With optB86b-vdW, we obtain for a neutral Ti vacancy (next to 3 C and 3 N) in Ti₄CN₃ (No. 166) (supercell size: 32 atoms) a mean density of states in a window of roughly ±0.4 eV centred on EF of 0.332 states/eV per atom.

With DFT-LDA, we obtain for SnGeSi₆O₁₆ (No. 12) an electron band mass of 0.49 m_e.

With DFT-LDA, we obtain for a 2D sheet of SnGeSe₂ (No. 11) (2-layer slab) a CBM depth below vacuum of 4.29 eV.

Calculations on a substitutional Hf impurity at the Sc site in ScInN₂ (No. 166) (1/7 substitution) with r2SCAN meta-GGA (remark: doubtful: it includes the strain energy of another functional's geometry) yield a substitution energy of 1.12 eV.

With DFT (PBEsol), we obtain for a substitutional Fe impurity at the In site in indium arsenide (No. 166) ((111)-oriented, in-plane biaxial strain of +0.8%, 1 of 16 sites doped) a substitution energy of 0.30 eV.

Calculations on rubidium fluorosulfite (No. 11) with PBE+D3(BJ) yield a theoretical energy band gap of 4.17 eV.

Calculations on the (101̄1) surface plane of Cu₄Al (No. 166) (4.5-Å-thick slab) with r2SCAN meta-GGA yield a theoretical energy band gap of 0.00 eV.

Calculations on the (100) surface plane of FeB-type titanium monosilicide (6.5-Å-thick slab) with DFT (PBEsol) yield an average nearest-neighbor distance of 2.428 Å, a film thickness measured between the outermost atomic centers of 4.800 Å and a minimum atomic pair distance r_min of 2.364 Å.

With PBE0@PBE, we obtain for CdZnTe2 (R3m) a theoretical energy band gap of 2.03 eV.

With DFT-LDA, we obtain for Al₄AsP₃ (No. 215) a compression modulus of 87 GPa.

Calculations on Ge₃Sn₃Si₂ (No. 8) with r2SCAN meta-GGA (remark: doubtful: it includes the strain energy of another functional's geometry) yield a formation energy from the elements of 0.19 eV/atom.

Calculations on a substitutional In impurity at the Zr site in ZrWS₄ (No. 187) (1/4 substitution) with PBE+D3(BJ) yield a substitution energy of 3.90 eV.

Calculations on Ni₂PdSb₄ (No. 12) with PET-OMat-S (machine-learned potential) yield a volume per atom of 20.1 Å3/atom.

With DFT-LDA, we obtain for zirconium disilicide (No. 63) a mean density of states in a window of roughly ±0.2 eV centred on EF of 0.231 states/eV per atom.

Calculations on the (100) surface plane of CdBe₄Se₅ (No. 119) (7.4-Å-thick slab) with HSE06 hybrid DFT yield a CBM depth below vacuum of 3.25 eV.

Calculations on a neutral N vacancy (next to 3 Si) in HfSi₅N₈ (No. 82) (28-atom simulation cell, with respect to the elemental phases) with r2SCAN meta-GGA (remark: doubtful: it includes the strain energy of another functional's geometry) yield a ΔEf of 5.28 eV.